Simulation summary

## Sc3ZnN2 (P63/mmc), In substituting for Zn, 1 in 8
MS-PBEl results
remark: doubtful: it includes the strain energy of another functional's geometry
substitution energy: -0.86 eV

## IrCo2AgAl4 (R-3m), (11-20) surface, 10.4 Å film
HSE06 results
calculated electronic band gap: 0.00 eV

## HfSeTe (P2_1/m), nanosheet, layer number N = 1
MS-PBEl results
ionization energy: 4.81 eV

## Mo2Si3C5 (Imm2), (010) facet, film 7.6 angstroms in thickness
HSE12s results
remark: doubtful: it includes the strain energy of another functional's geometry
surface energy σ: 1.40 J/m²